* antipolar orthorhombic (Pbca) ZrO2 with Ce on 6.25% of the cation sites, clamped to the polar phase's (111) plane at +2% biaxial strain, in its own lowest orientation, one quasi-random Zr30Ce2O64 cell: r²SCAN+rVV10 (remark: not checked against measurements) energy difference from the polar Pca2_1 film, E − E_film(Pca2_1) -2.8 meV per formula unit
* titanium-doped tetragonal-phase HfO₂ (P42/nmc), doping level 6.25% of cation sites, -1% biaxial strain relative to the polar phase's (111) plane, lowest-energy orientation for this phase, one Hf₃₀Ti₂O₆₄ SQS cell: r²SCAN+rVV10 (remark: this method missed its lab check; the tetragonal cell is distorted, and is tetragonal only on average) energy difference from the polar Pca2_1 film, E − E_film(Pca2_1) 49.2 meV per formula unit
* Si-substituted ZrO₂ (monoclinic, P21/c) with a Si cation fraction of 6.25%, +1% biaxial strain relative to the polar phase's (111) plane, lowest-energy orientation for this phase, one Zr₃₀Si₂O₆₄ SQS cell: DFT-PBEsol (remark: not checked against measurements; the polar phase is strongly distorted; the monoclinic phase is strongly distorted) energy difference from the polar Pca2_1 film, E − E_film(Pca2_1) 48.8 meV per formula unit
* Pbcn-phase HfO₂ with Ca substituting 3.12% of the cations, compensated by O vacancies at 1.56% of O sites, -2% biaxial strain relative to the polar phase's (001) plane, lowest-energy orientation for this phase, one Hf₃₁CaO₆₃ SQS cell: r²SCAN+rVV10 (remark: not checked against measurements) energy difference from the polar Pca2_1 film, E − E_film(Pca2_1) 52.2 meV per formula unit